Calculated properties

Task: estimate the evGW0@r2SCAN result for delafossite AlAgO2 (R-3m).
Answer: calculated lowest direct bandgap 4.352 eV

Q: What does SCAN0 give for Zn2HgSe2Te (Cm)?
A: The calculated lowest direct bandgap is 0.983 eV.

Q: What does GFN1-xTB (tight binding) give for AlB6N4P3 (R3m) ((0001)-plane biaxial strain: -1.5%)?
A: The calculated lowest direct bandgap is 0.244 eV.

Task: estimate the HSE06 result for SrYAgTe3 (Cmcm) (on the lattice of BaYAgTe3).
Answer: calculated lowest direct bandgap 1.733 eV

Task: estimate the HSE12+SOC result for SrCa5O6 (C2/m).
Answer: calculated lowest direct bandgap 5.978 eV and hole eff. mass (directional harmonic avg.) 0.893 m0

Q: What does GW (G0W0 from r2SCAN) give for GeClI (Pnma) (using the SnClI cell parameters)?
A: The calculated lowest direct bandgap is 3.469 eV.

Task: estimate the PBEsol result for SnAl2ZnN4 (I-4) (using the ZnGa2SnN4 cell parameters).
Answer: calculated lowest direct bandgap 1.507 eV

Task: estimate the rVV10 result for Bi2Cl2I3Br (P1).
Answer: calculated lowest direct bandgap 2.141 eV

Q: What does mBEEF give for gamma-GeSi2N4 (at p = 7.5 GPa)?
A: The calculated lowest direct bandgap is 3.962 eV.

Q: What does evGW0@r2SCAN give for Ga5InP4As2 (P3m1)?
A: The calculated lowest direct bandgap is 1.409 eV.

In the lab, unstrained Ga2O3 (β, C2/m) shows a smallest direct gap of 4.9 eV (ARPES).
Task: estimate the PBE0 result for beta-Ga2O3 (C2/m) (+2% uniaxial strain along [010]).
Answer: calculated lowest direct bandgap 4.803 eV

Q: What does PBEsol give for InAgCa2Se4 (I-42m)?
A: The calculated lowest direct bandgap is 1.335 eV.